compound	symmetry	system	method	result
Cs₄MgGa₂As₄	I222, orthorhombic	-	HSE06+D3	formation energy -0.61 eV per atom
SrEr₂Te₄	P2/m, monoclinic	-	r2SCAN+rVV10	bulk modulus 36 GPa
FeWN₂	P6₃mc, hexagonal	-	r²SCAN	density 10.61 g/cm³; cohesive energy 5.94 eV/atom; states at Fermi level 0.128 per eV per atom
Pb₇PtCr₈O₃₂	P1, triclinic	-	r²SCAN	volume 14.8 Å³ per atom
Rb₂Ir₂Pt₂GeSiAs₂	C2, monoclinic	-	GGA-PBEsol	bulk modulus 53 GPa
Ni₁₃Pd₂	P1̄, triclinic	(001) facet	r²SCAN	surface energy 2.11 J/m²
Ag₅Ga₄Te₉	C2, monoclinic	-	r²SCAN	volume 30.7 Å³ per atom
NiAs-type MgSe	-	-	HSE	volume 20.5 Å³ per atom